Computed values

Within PBE, Sn2Ga2Ni3 (space group Cm, monoclinic) is found to have a volume per atom of 16 Å^3/atom.
Within PBE+U, VZn2SeO7 (space group P21, monoclinic) is found to have a volume per atom of 14 Å^3/atom.
Within MACE-MPA-0 (machine-learned potential), WC-type HfS (space group P-6m2) is found to have a volume per atom of 17 Å^3/atom.
Within GFN1-xTB (tight binding), In2PAs (space group P-4m2, tetragonal) is found to have a volume per atom of 27 Å^3/atom.
ZnPdTi2 (space group P4/mmm, tetragonal) (+1% biaxial strain in the (001) plane) was studied in PBE, where its volume per atom equals 16 Å^3/atom.
Nb2LiNaO6 (space group R3, rhombohedral) (-2.4% uniaxial strain along [0001]) was studied in MACE-MPA-0 (machine-learned potential), where its volume per atom equals 12 Å^3/atom.
Within PET-OMAD-S (machine-learned potential), TaNbN2 (space group Cm) is found to have a volume per atom of 11 Å^3/atom.
Within PET-OMat-S (machine-learned potential), defect chalcopyrite Al2CdTe4 (+3% biaxial strain in the (001) plane) is found to have a volume per atom of 35 Å^3/atom.